Calculated properties

RbK2AgCr2O8 (P-3m1, #164)
functional: vdW-DF-cx
remark: doubtful
hole effective mass (harmonic mean over directions): 5.629 m0

MgCdZn3O5 (Cm)
functional: PBEsol
hole effective mass (harmonic mean over directions): 0.554 m0
mixing enthalpy with respect to Cm Mg2Zn3O5 and Cm Cd2Zn3O5: 2.083 meV per atom

MoWO6 (P4mm, #99)
functional: PBEsol+U
remark: doubtful
hole effective mass (harmonic mean over directions): 1.661 m0

Sr2HfTiO6 (I4/m)
functional: MS2
remark: doubtful
hole effective mass (harmonic mean over directions): 1.776 m0

3R-moly disulfide, two-dimensional (2D) nanosheet, 1 layer
functional: LDA
hole effective mass (harmonic mean over directions): 0.574 m0

HfZrSiGeO8 (I-4, #82)
functional: PW91
remark: doubtful
hole effective mass (harmonic mean over directions): 1.531 m0

Pb2HfTiO6 (R3m)
functional: mBJ
hole effective mass (harmonic mean over directions): 0.764 m0

In2SeS (R3m, #160)
functional: rev-vdW-DF2
hole effective mass (harmonic mean over directions): 0.174 m0

Cs2CdClF3 (Immm)
functional: LDA
hole effective mass (harmonic mean over directions): 0.892 m0

WSSe (Cm, #8)
functional: PBE+D3(BJ)
hole effective mass (harmonic mean over directions): 0.746 m0

YBi2SbS6 (Cm, #8)
functional: PBE+rVV10L
hole effective mass (harmonic mean over directions): 0.934 m0

MgZn4SSe4 (R3m)
functional: BLYP
hole effective mass (harmonic mean over directions): 0.327 m0

BiScSb2Se2Te4 (Pm)
functional: PBEsol
hole effective mass (harmonic mean over directions): 0.394 m0

PdSeO3 (palladium(II) selenite) (P21/m, #11)
functional: rev-vdW-DF2
hole effective mass (harmonic mean over directions): 2.165 m0

In6P4SbAs (Cm, #8)
functional: mBJ
hole effective mass (harmonic mean over directions): 0.182 m0

CsRbPtI6 (F-43m)
functional: PBEsol
remark: doubtful
hole effective mass (harmonic mean over directions): 0.741 m0